Calculations on TiPtS2Se2 (P-3m1) with DFT (LDA) (remark: doubtful) yield a density of states within about 0.2 eV of the Fermi level of 0.319 states/eV per atom.

With DFT (LDA), we obtain for ordered Hf0.2Zr0.8N (I4/m) (-1% uniaxial strain along [001]) a density of states within about 0.2 eV of the Fermi level of 0.303 states/eV per atom, an energy relative to the unstrained cell of 2.367 meV/atom and a uniaxial stress, positive in tension of -6.594 GPa.

With DFT-PBE, we obtain for Ge5SeTe4 (R3m) (remark: doubtful: it includes the strain energy of another functional's geometry) an energy of formation of 0.02 eV per atom.

With PET-OMAD-S (machine-learned potential), we obtain for ordered InSb0.75P0.25 (P-43m) a volume of 32.1 Å³ per atom.

With DFT-PBE, we obtain for YCrO3 (R-3c) (-0.5% biaxial strain in the (0001) plane) a strain normal to the (0001) plane of 0.464 %.

Calculations on Al5InP2As4 (Pmm2) (-1.2% biaxial strain in the (010) plane) with DFT-r2SCAN yield a hole mass (harmonic mean over directions) of 0.296 m_e.

Calculations on NiAs-type PtSb (P63/mmc) with DFT-PBE yield a density of states within about 0.2 eV of the Fermi level of 0.493 states/eV per atom and a mean Fermi velocity of 7.540 10⁵ m/s.

With GFN1-xTB (tight binding), we obtain for Al3Ga3NAs5 (Pm) (-1.2% uniaxial strain along [001]) an energy relative to the unstrained cell of 0.859 meV/atom and a uniaxial stress, positive in tension of -1.115 GPa.

Calculations on Al3Hf3C5 (P63/mmc) (-2% biaxial strain in the (0001) plane) with CHGNet 0.3.0 (machine-learned potential) yield an energy relative to the unstrained cell of 9.191 meV/atom and a mean in-plane stress, positive in tension of -6.616 GPa.

Calculations on an isolated sheet of Al2CaS4 with HSE06@PBE yield an electron affinity of 3.17 eV.

With DFT-PBE, we obtain for RuTiBa2O6 (P4/mmm) (-1% biaxial strain in the (001) plane) a density of states within about 0.2 eV of the Fermi level of 0.395 states/eV per atom and a spin polarisation near the Fermi level of 13.49 %.

With DFT-PBEsol, we obtain for MoW2O9 (Cmmm) (-2.25% biaxial strain in the (001) plane) a volume of 14.4 Å³ per atom.